Relaxed structures from a DFT study of Sn on In's site in InP (F-43m)

They can include metastable forms and reference structures, such as a clean host or a free molecule. Learned potentials proposed many of the starting structures, and made any amorphous part.

A periodic cell (In127P128Sn, charge +1), relaxed in HSE06:
256
Lattice="-11.8044 11.8044 11.8044 11.8044 -11.8044 11.8044 11.8044 11.8044 -11.8044" pbc="T T T"
In 11.806 8.856 -8.854
In 8.852 11.804 -8.854
P 13.279 7.378 -7.379
P 10.328 10.329 -7.379
P 7.378 13.279 -7.378
In 17.703 5.902 -5.9
In 8.851 8.854 -5.908
In 14.752 8.851 -5.902
In 11.801 11.802 -5.902
In 8.852 14.753 -5.9
P 13.28 4.427 -4.429
P 10.329 7.378 -4.432
P 16.226 7.378 -4.423
P 7.377 10.33 -4.429
P 13.277 10.327 -4.425
P 10.328 13.276 -4.423
In 5.904 2.954 -2.955
In 8.852 5.902 -2.967
In 5.894 8.861 -2.962
In 11.801 8.85 -2.955
In 5.9 14.757 -2.954
In 2.953 5.904 -2.949
In 14.752 5.9 -2.949
In 8.85 11.801 -2.949
P 1.477 1.477 -1.474
P 7.376 1.484 -1.467
P 4.434 4.426 -1.467
P 10.328 4.426 -1.488
P 16.232 4.427 -1.477
P 7.376 7.378 -1.488
P 13.27 7.378 -1.467
P 4.424 10.331 -1.478
P 10.329 10.32 -1.467
P 7.377 13.282 -1.477
P 4.422 16.231 -1.48
P 1.476 19.181 -1.474
In 0 0.002 0.002
In 5.904 -0.004 0.002
In 8.882 2.939 -0.012
In 14.765 2.943 -0.008
In 20.657 2.948 -0.003
In 2.947 2.954 0.002
In 5.89 5.931 -0.012
In 11.815 5.872 -0.012
In 2.94 8.861 -0.008
In 8.823 8.865 -0.012
In 5.894 11.815 -0.008
In 2.948 14.757 -0.001
In 0 17.708 0.004
In 5.899 17.706 -0.003
P 1.479 -1.472 1.475
P 13.28 -1.478 1.476
P 19.181 -1.475 1.476
P 4.434 1.484 1.474
P 10.328 1.464 1.475
P 16.232 1.474 1.476
P 22.131 1.475 1.475
P 1.47 4.426 1.475
P 7.389 4.439 1.488
P 13.291 4.426 1.475
P 4.414 7.378 1.475
P 10.315 7.365 1.488
P 1.473 10.33 1.476
P 7.376 10.34 1.475
P 13.27 10.32 1.474
P -1.476 13.279 1.476
P 4.424 13.282 1.476
P 1.475 16.23 1.476
P -1.475 19.183 1.477
P 4.425 19.181 1.475
In 14.752 0.002 2.949
In 11.815 2.939 2.921
In 17.711 2.95 2.949
In -0.006 8.854 2.949
In 5.89 8.865 2.921
In 2.953 11.801 2.949
In 5.9 14.76 2.949
In 17.703 -2.949 2.951
In 2.953 0.003 2.953
In 8.852 -0.016 2.951
In -0.006 2.95 2.952
In 5.89 2.939 2.98
In -2.952 5.902 2.951
In 2.934 5.902 2.951
Sn 8.853 5.902 2.951
In 14.77 5.902 2.951
In 11.815 8.865 2.98
In -2.952 11.804 2.951
In 8.852 11.82 2.951
In 0.002 14.753 2.951
In -2.952 17.706 2.951
In 2.95 17.706 2.951
P 7.375 -4.429 4.428
P 13.279 -4.428 4.427
P 19.18 -4.426 4.424
P 4.424 -1.478 4.426
P 10.329 -1.481 4.427
P 16.226 -1.472 4.426
P 1.473 1.474 4.426
P 7.376 1.464 4.427
P 13.27 1.484 4.427
P -1.479 4.425 4.428
P 4.414 4.426 4.427
P 10.316 4.439 4.414
P 16.235 4.426 4.427
P -4.426 7.379 4.428
P 1.47 7.378 4.427
P 7.389 7.365 4.414
P 13.291 7.378 4.427
P -1.478 10.329 4.427
P 4.434 10.32 4.427
P 10.328 10.34 4.427
P 1.479 13.276 4.426
P 7.376 13.285 4.427
P -1.475 16.229 4.424
P 4.425 16.232 4.427
In 11.806 -5.902 5.904
In 8.851 -2.956 5.903
In 14.752 -2.95 5.9
In 5.894 -0.011 5.909
In 11.801 -0.004 5.899
In 17.705 0.002 5.9
In 2.94 2.943 5.909
In 8.823 2.939 5.914
In 14.758 2.953 5.899
In -5.898 5.904 5.903
In -0.006 5.901 5.903
In 5.89 5.873 5.913
In 11.815 5.931 5.914
In -2.952 8.856 5.904
In 2.947 8.85 5.899
In 8.882 8.865 5.913
In -5.901 11.807 5.903
In 0 11.802 5.9
In 5.904 11.808 5.899
In -2.95 14.754 5.897
In 2.952 14.754 5.9
In 0 17.705 5.897
P 7.376 -7.377 7.378
P 13.283 -7.378 7.381
P 10.328 -4.428 7.378
P 16.229 -4.427 7.375
P 7.377 -1.478 7.379
P 13.277 -1.474 7.376
P 4.424 1.473 7.379
P 10.329 1.484 7.369
P 16.228 1.477 7.376
P -4.426 4.426 7.378
P 1.473 4.427 7.379
P 7.376 4.426 7.389
P 13.27 4.425 7.369
P -7.377 7.377 7.379
P -1.478 7.378 7.378
P 4.434 7.378 7.369
P 10.328 7.378 7.389
P -4.428 10.333 7.381
P 1.477 10.327 7.376
P 7.376 10.32 7.369
P -7.377 13.281 7.379
P -1.477 13.278 7.375
P 4.427 13.278 7.376
P -4.428 16.23 7.372
In 14.751 0.003 8.85
In 2.953 11.801 8.85
In 0.007 14.748 8.842
In 11.805 -8.851 8.855
In 8.852 -5.902 8.853
In 5.9 -2.953 8.855
In 11.801 -2.95 8.851
In 2.947 -0.003 8.856
In 8.85 0.002 8.85
In -0.003 2.95 8.855
In 5.894 2.943 8.863
In 11.801 2.953 8.856
In -2.952 5.902 8.853
In 2.953 5.9 8.85
In 8.852 5.902 8.869
In 14.752 5.904 8.85
In -5.901 8.854 8.855
In 0 8.851 8.851
In 5.904 8.851 8.856
In 11.811 8.861 8.863
In -8.851 11.807 8.856
In -2.95 11.807 8.856
In 8.854 11.802 8.85
In 5.903 14.754 8.851
P 10.327 -7.378 10.328
P 7.378 -4.426 10.328
P 13.277 -4.427 10.327
P 4.424 -1.477 10.33
P 10.328 -1.472 10.325
P 1.473 1.473 10.33
P 7.377 1.474 10.331
P 13.277 1.477 10.326
P -1.476 4.428 10.328
P 4.424 4.427 10.33
P 10.329 4.426 10.333
P -4.428 7.376 10.328
P 1.478 7.378 10.324
P 7.376 7.378 10.334
P -7.377 10.331 10.33
P -1.477 10.327 10.327
P 4.427 10.327 10.326
P 10.327 10.33 10.33
P 1.477 13.278 10.326
P 7.377 13.276 10.325
In 5.906 -5.904 11.803
In 11.799 -5.901 11.803
In 2.954 -2.954 11.806
In 8.852 -2.949 11.801
In -0.004 0.003 11.807
In 5.9 -0.003 11.806
In 11.801 0.002 11.803
In 2.948 2.95 11.806
In 8.851 2.95 11.809
In -2.953 2.956 11.803
In 0.002 5.902 11.801
In 5.9 5.9 11.809
In -2.951 8.848 11.803
In -8.852 8.854 11.806
In 2.952 8.851 11.803
In 8.854 8.854 11.809
In 0.007 11.794 11.796
In 5.903 11.802 11.803
P 7.379 -7.379 13.278
P 4.431 -4.426 13.279
P 10.326 -4.425 13.278
P 7.378 -1.475 13.279
P -1.476 1.48 13.279
P 4.422 1.471 13.279
P -4.429 4.428 13.278
P 1.475 4.427 13.279
P 7.375 4.425 13.281
P -1.475 7.376 13.278
P 4.425 7.378 13.281
P -4.428 10.324 13.279
In 5.906 -2.95 14.757
In 2.947 -0.003 14.757
In 5.899 2.948 14.755
In 0 2.956 14.757
In -2.952 5.902 14.755
In 2.95 5.902 14.755
In -5.904 8.848 14.757
In 0 8.848 14.754
P 4.428 -1.474 16.23
P 1.476 1.477 16.23
P 7.376 1.475 16.23
P -1.475 4.428 16.232
P 4.425 4.426 16.229
In 2.961 -2.944 17.714
In 0.007 0.01 17.714
In -2.95 2.956 17.707
In 2.953 2.953 17.707
In 5.9 5.904 17.701
P 1.477 -1.474 19.184
P -1.477 1.478 19.183

A periodic cell (In127P128Sn, charge +1), relaxed in DD-r2SCAN (10.3% exact exchange):
256
Lattice="-11.784 11.784 11.784 11.784 -11.784 11.784 11.784 11.784 -11.784" pbc="T T T"
In 11.786 8.841 -8.838
In 8.838 11.784 -8.838
P 13.257 7.366 -7.366
P 10.311 10.312 -7.366
P 7.366 13.257 -7.364
In 17.673 5.892 -5.889
In 8.836 8.839 -5.897
In 14.727 8.836 -5.891
In 11.782 11.782 -5.891
In 8.837 14.727 -5.889
P 13.258 4.42 -4.421
P 10.311 7.366 -4.424
P 16.198 7.365 -4.415
P 7.365 10.312 -4.421
P 13.255 10.31 -4.417
P 10.311 13.253 -4.415
In 8.837 5.892 -2.962
In 5.884 8.845 -2.956
In 5.894 2.948 -2.95
In 2.948 5.894 -2.943
In 14.727 5.89 -2.943
In 11.781 8.835 -2.95
In 8.836 11.781 -2.943
In 5.891 14.732 -2.948
P 1.474 1.474 -1.472
P 7.363 1.481 -1.464
P 4.427 4.418 -1.464
P 10.311 4.419 -1.485
P 16.204 4.42 -1.474
P 7.364 7.365 -1.485
P 13.248 7.366 -1.464
P 4.417 10.313 -1.475
P 10.312 10.302 -1.464
P 7.365 13.259 -1.474
P 4.415 16.203 -1.477
P 1.474 19.148 -1.471
In 0 0.002 0.002
In 5.894 -0.004 0.003
In 2.942 2.948 0.002
In 8.866 2.934 -0.012
In 14.74 2.938 -0.007
In 20.622 2.943 -0.003
In 5.88 5.921 -0.012
In 11.795 5.863 -0.012
In 2.935 8.845 -0.008
In 8.808 8.85 -0.012
In 5.884 11.794 -0.007
In 2.943 14.732 -0.001
In 0.001 17.678 0.005
In 5.889 17.676 -0.002
P 1.476 -1.469 1.473
P 13.258 -1.475 1.474
P 19.148 -1.472 1.474
P -1.475 1.473 1.473
P 4.427 1.482 1.472
P 10.311 1.461 1.473
P 16.204 1.472 1.474
P 1.467 4.418 1.472
P 7.376 4.431 1.485
P 13.268 4.419 1.473
P 4.407 7.365 1.473
P 10.299 7.353 1.485
P 1.47 10.312 1.474
P 7.364 10.322 1.473
P 13.248 10.302 1.472
P -1.473 13.256 1.474
P 4.417 13.259 1.474
P 1.473 16.202 1.474
P -1.472 19.15 1.475
In 17.673 -2.943 2.946
In 2.948 0.003 2.948
In 8.837 -0.016 2.946
In 14.727 0.003 2.944
In -0.005 2.945 2.947
In 11.795 2.934 2.917
In 17.68 2.945 2.945
In -2.947 5.892 2.946
In 2.93 5.892 2.946
Sn 8.838 5.892 2.946
In 14.745 5.892 2.946
In -0.006 8.839 2.944
In 5.88 8.85 2.917
In -2.947 11.784 2.946
In 2.948 11.781 2.944
In 8.837 11.8 2.946
In 0.002 14.727 2.946
In 5.89 14.735 2.945
In -2.946 17.676 2.946
In 2.945 17.676 2.946
In 5.879 2.934 2.975
In 11.795 8.85 2.975
P 7.363 -4.421 4.421
P 13.257 -4.42 4.42
P 19.147 -4.418 4.417
P 4.417 -1.475 4.418
P 10.311 -1.478 4.42
P 16.199 -1.469 4.42
P 1.47 1.472 4.418
P 7.364 1.462 4.42
P 13.248 1.482 4.42
P -1.476 4.418 4.42
P 4.407 4.419 4.419
P 10.299 4.431 4.408
P 16.208 4.418 4.42
P -4.418 7.366 4.42
P 1.467 7.366 4.42
P 7.376 7.353 4.407
P 13.268 7.365 4.419
P -1.475 10.311 4.419
P 4.427 10.302 4.42
P 10.311 10.322 4.419
P -4.42 13.256 4.418
P 1.476 13.253 4.419
P 7.364 13.262 4.42
P -1.472 16.202 4.417
P 4.418 16.204 4.42
In 11.786 -5.892 5.895
In 8.836 -2.951 5.894
In 14.727 -2.945 5.89
In 5.884 -0.01 5.9
In 11.781 -0.004 5.89
In 17.675 0.002 5.89
In 2.935 2.939 5.9
In 8.808 2.934 5.904
In 14.733 2.948 5.89
In -5.888 5.893 5.893
In -0.006 5.891 5.893
In 5.88 5.863 5.904
In 11.795 5.921 5.904
In -2.947 8.841 5.895
In 2.942 8.835 5.89
In 8.867 8.85 5.904
In -5.891 11.786 5.893
In 0 11.782 5.89
In 5.894 11.788 5.89
In -2.945 14.729 5.887
In 2.948 14.729 5.89
In 0.001 17.675 5.887
P 7.364 -7.364 7.365
P 13.26 -7.365 7.369
P 10.311 -4.42 7.366
P 16.201 -4.42 7.363
P 7.365 -1.475 7.366
P 13.255 -1.471 7.364
P 4.416 1.471 7.367
P 10.312 1.482 7.357
P 16.201 1.475 7.364
P -4.418 4.419 7.365
P 1.47 4.42 7.366
P 7.364 4.419 7.377
P 13.248 4.418 7.357
P -7.364 7.364 7.366
P -1.475 7.366 7.365
P 4.427 7.366 7.357
P 10.311 7.365 7.377
P -4.42 10.315 7.369
P 1.474 10.309 7.364
P 7.363 10.302 7.357
P -7.364 13.258 7.367
P -1.474 13.256 7.363
P 4.42 13.255 7.364
P -4.42 16.202 7.36
In 11.784 -8.836 8.84
In 8.837 -5.892 8.838
In 5.89 -2.948 8.84
In 11.781 -2.945 8.836
In 2.942 -0.003 8.841
In 8.835 0.003 8.835
In 14.727 0.003 8.835
In -0.003 2.945 8.84
In 5.884 2.939 8.849
In 11.781 2.948 8.842
In -2.947 5.892 8.838
In 2.948 5.89 8.836
In 14.727 5.894 8.836
In -5.891 8.839 8.84
In 0 8.836 8.836
In 5.894 8.836 8.842
In 11.791 8.845 8.849
In -8.835 11.787 8.841
In -2.945 11.787 8.841
In 2.948 11.781 8.835
In 8.839 11.781 8.835
In 0.007 14.722 8.828
In 5.893 14.729 8.836
In 8.837 5.892 8.854
P 10.309 -7.366 10.311
P 7.365 -4.419 10.311
P 13.254 -4.42 10.31
P 4.416 -1.474 10.313
P 10.311 -1.469 10.307
P 1.471 1.471 10.313
P 7.365 1.472 10.313
P 13.255 1.474 10.309
P -1.473 4.42 10.311
P 4.417 4.42 10.313
P 10.311 4.418 10.316
P -4.42 7.364 10.311
P 1.476 7.366 10.307
P 7.364 7.366 10.316
P -7.364 10.313 10.313
P -1.475 10.309 10.31
P 4.42 10.31 10.309
P 10.31 10.312 10.313
P 1.474 13.255 10.309
P 7.364 13.253 10.307
In 5.896 -5.894 11.783
In 11.778 -5.891 11.783
In 2.949 -2.949 11.786
In 8.837 -2.943 11.781
In -0.003 0.004 11.787
In 5.89 -0.002 11.786
In 11.781 0.002 11.783
In 2.943 2.945 11.786
In 8.836 2.945 11.789
In -2.948 2.951 11.783
In 0.002 5.892 11.782
In 5.89 5.891 11.789
In -8.836 8.839 11.786
In -2.945 8.833 11.783
In 2.948 8.836 11.783
In 8.839 8.839 11.789
In 0.007 11.774 11.777
In 5.893 11.782 11.783
P 7.366 -7.366 13.256
P 4.423 -4.419 13.256
P 10.308 -4.418 13.255
P 7.365 -1.473 13.256
P -1.473 1.478 13.256
P 4.414 1.469 13.257
P -4.421 4.421 13.256
P 1.473 4.42 13.257
P 7.363 4.418 13.259
P -7.366 7.364 13.257
P -1.472 7.363 13.256
P 4.418 7.366 13.258
P -4.42 10.306 13.257
In 5.896 -2.945 14.731
In 2.943 -0.003 14.732
In 5.889 2.943 14.73
In 0.001 2.951 14.732
In -2.947 5.892 14.73
In 2.945 5.892 14.73
In -5.894 8.833 14.732
In 0 8.833 14.729
P 4.42 -1.472 16.202
P 1.474 1.475 16.202
P -1.472 4.421 16.205
P 4.418 4.419 16.202
In 2.956 -2.939 17.683
In 0.007 0.01 17.684
In 2.948 2.948 17.677
In -2.945 2.951 17.677
In 5.89 5.893 17.671
P 1.474 -1.471 19.151
P -1.474 1.475 19.15

A periodic cell (In127P128Sn, charge +1), relaxed in r2SCAN:
256
Lattice="-11.8135 11.8135 11.8135 11.8135 -11.8135 11.8135 11.8135 11.8135 -11.8135" pbc="T T T"
In 11.816 8.863 -8.86
In 8.86 11.814 -8.86
P 13.29 7.384 -7.385
P 10.337 10.337 -7.385
P 7.384 13.29 -7.383
In 17.717 5.907 -5.904
In 8.858 8.861 -5.912
In 14.764 8.858 -5.906
In 11.811 11.811 -5.906
In 8.859 14.764 -5.904
P 13.291 4.431 -4.432
P 10.337 7.384 -4.435
P 16.239 7.384 -4.426
P 7.384 10.338 -4.432
P 13.288 10.335 -4.428
P 10.337 13.286 -4.426
In 5.909 2.956 -2.957
In 2.955 5.909 -2.951
In 8.86 5.907 -2.969
In 14.764 5.905 -2.951
In 5.899 8.868 -2.964
In 11.81 8.858 -2.957
In 8.857 11.811 -2.951
In 5.905 14.769 -2.956
P 1.478 1.478 -1.475
P 7.381 1.485 -1.468
P 4.438 4.429 -1.468
P 10.337 4.43 -1.489
P 16.245 4.431 -1.478
P 7.382 7.384 -1.489
P 13.281 7.385 -1.468
P 4.427 10.339 -1.479
P 10.338 10.329 -1.468
P 7.384 13.292 -1.478
P 4.425 16.243 -1.481
P 1.477 19.196 -1.474
In 0 0.002 0.002
In 5.909 -0.004 0.003
In 8.889 2.941 -0.012
In 14.777 2.946 -0.008
In 2.949 2.956 0.003
In 20.673 2.951 -0.003
In 5.894 5.936 -0.012
In 11.825 5.878 -0.012
In 2.942 8.868 -0.008
In 8.83 8.872 -0.012
In 5.899 11.824 -0.007
In 2.95 14.769 -0.001
In 0.001 17.722 0.005
In 5.903 17.72 -0.003
P 1.48 -1.473 1.476
P 13.291 -1.479 1.477
P 19.196 -1.476 1.478
P -1.478 1.476 1.476
P 4.438 1.485 1.475
P 10.337 1.465 1.476
P 16.245 1.475 1.477
P 1.471 4.429 1.476
P 7.393 4.44 1.487
P 13.302 4.43 1.476
P 4.417 7.384 1.476
P 10.326 7.373 1.487
P 1.474 10.338 1.477
P 7.382 10.349 1.476
P 13.281 10.329 1.475
P -1.477 13.29 1.478
P 4.428 13.292 1.477
P 1.476 16.243 1.478
P -1.476 19.198 1.479
In 11.825 2.941 2.924
In 5.894 8.872 2.924
In 17.717 -2.951 2.953
In 2.955 0.003 2.956
In 8.86 -0.016 2.953
In 14.764 0.003 2.951
In 5.894 2.941 2.983
In -0.006 2.952 2.955
In 17.725 2.952 2.952
In -2.954 5.907 2.953
In 2.937 5.907 2.953
Sn 8.86 5.907 2.953
In 14.782 5.907 2.953
In -0.006 8.861 2.952
In 11.825 8.872 2.983
In -2.954 11.814 2.953
In 2.955 11.811 2.951
In 8.86 11.829 2.953
In 0.002 14.764 2.953
In 5.905 14.772 2.952
In -2.954 17.72 2.953
In 2.953 17.72 2.953
P 7.381 -4.432 4.432
P 13.29 -4.431 4.431
P 19.195 -4.429 4.428
P 4.428 -1.479 4.429
P 10.337 -1.482 4.431
P 16.239 -1.473 4.43
P 1.474 1.475 4.429
P 7.382 1.465 4.431
P 13.281 1.485 4.432
P -1.479 4.429 4.432
P 4.417 4.43 4.431
P 10.326 4.44 4.42
P 16.248 4.429 4.431
P -4.429 7.385 4.432
P 1.471 7.384 4.431
P 7.393 7.373 4.42
P 13.302 7.384 4.431
P -1.478 10.337 4.431
P 4.438 10.329 4.432
P 10.337 10.349 4.431
P -4.431 13.29 4.429
P 1.48 13.286 4.43
P 7.382 13.296 4.431
P -1.476 16.242 4.428
P 4.429 16.245 4.431
In 11.816 -5.907 5.91
In 8.858 -2.958 5.908
In 14.764 -2.952 5.905
In 5.899 -0.011 5.914
In 11.811 -0.004 5.904
In 17.719 0.002 5.905
In 2.942 2.946 5.914
In 8.83 2.941 5.919
In 14.77 2.956 5.904
In -5.902 5.908 5.908
In -0.006 5.905 5.908
In 5.894 5.878 5.919
In 11.825 5.936 5.919
In -2.954 8.863 5.91
In 2.949 8.858 5.904
In 8.889 8.872 5.919
In -5.905 11.816 5.908
In 0 11.811 5.905
In 5.909 11.817 5.904
In -2.953 14.766 5.902
In 2.955 14.766 5.905
In 0.001 17.719 5.902
P 7.382 -7.382 7.384
P 13.294 -7.384 7.388
P 10.337 -4.431 7.384
P 16.242 -4.431 7.381
P 7.384 -1.479 7.385
P 13.288 -1.475 7.382
P 4.427 1.475 7.386
P 10.338 1.485 7.375
P 16.241 1.478 7.382
P -4.43 4.43 7.384
P 1.474 4.431 7.385
P 7.382 4.43 7.396
P 13.281 4.429 7.375
P -7.382 7.383 7.385
P -1.478 7.384 7.384
P 4.438 7.385 7.375
P 10.337 7.384 7.396
P -4.431 10.341 7.388
P 1.478 10.335 7.382
P 7.381 10.329 7.375
P -7.383 13.292 7.385
P -1.478 13.289 7.381
P 4.431 13.288 7.382
P -4.431 16.243 7.378
In 0.007 14.759 8.85
In 11.814 -8.858 8.863
In 8.86 -5.907 8.86
In 5.905 -2.955 8.863
In 11.811 -2.952 8.858
In 2.95 -0.003 8.863
In 8.857 0.003 8.858
In 14.763 0.003 8.857
In 5.899 2.946 8.871
In -0.003 2.952 8.863
In 11.81 2.956 8.864
In -2.954 5.907 8.86
In 2.955 5.905 8.858
In 8.86 5.907 8.876
In 14.764 5.909 8.858
In -5.905 8.861 8.863
In 0 8.858 8.858
In 5.909 8.858 8.864
In 11.82 8.868 8.871
In -8.858 11.817 8.863
In -2.952 11.816 8.863
In 2.956 11.81 8.857
In 8.862 11.811 8.858
In 5.908 14.766 8.858
P 10.335 -7.384 10.337
P 7.384 -4.43 10.337
P 13.287 -4.431 10.336
P 4.428 -1.478 10.338
P 10.337 -1.473 10.333
P 1.475 1.475 10.338
P 7.384 1.475 10.339
P 13.288 1.478 10.335
P -1.477 4.431 10.337
P 4.428 4.431 10.339
P 10.337 4.429 10.342
P -4.431 7.382 10.337
P 1.48 7.384 10.333
P 7.382 7.384 10.342
P -7.383 10.339 10.338
P -1.478 10.335 10.336
P 4.431 10.335 10.335
P 10.336 10.338 10.339
P 1.478 13.288 10.335
P 7.383 13.286 10.333
In 5.911 -5.908 11.812
In 11.808 -5.905 11.812
In 2.957 -2.956 11.816
In 8.859 -2.951 11.811
In -0.003 0.004 11.816
In 5.905 -0.002 11.816
In 11.811 0.002 11.813
In -2.955 2.958 11.812
In 2.95 2.952 11.816
In 8.858 2.952 11.819
In 0.002 5.907 11.811
In 5.905 5.905 11.819
In -8.858 8.861 11.816
In -2.953 8.855 11.812
In 2.955 8.858 11.813
In 8.861 8.861 11.819
In 0.007 11.803 11.806
In 5.908 11.811 11.813
P 7.385 -7.385 13.289
P 4.435 -4.429 13.29
P 10.334 -4.429 13.289
P 7.384 -1.476 13.29
P -1.477 1.482 13.29
P 4.425 1.473 13.29
P -4.432 4.432 13.289
P 1.476 4.431 13.29
P 7.381 4.429 13.292
P -7.384 7.382 13.29
P -1.476 7.381 13.289
P 4.429 7.384 13.292
P -4.431 10.331 13.29
In 5.911 -2.952 14.768
In 2.95 -0.003 14.769
In 0.001 2.958 14.768
In 5.903 2.951 14.767
In -2.954 5.907 14.767
In 2.953 5.907 14.767
In -5.909 8.855 14.768
In 0.001 8.855 14.766
P 4.432 -1.475 16.243
P 1.477 1.479 16.243
P -1.476 4.432 16.245
P 4.429 4.43 16.243
In 2.963 -2.946 17.728
In 0.007 0.011 17.728
In -2.953 2.958 17.722
In 2.955 2.955 17.721
In 5.905 5.908 17.715
P 1.478 -1.475 19.199
P -1.478 1.479 19.198
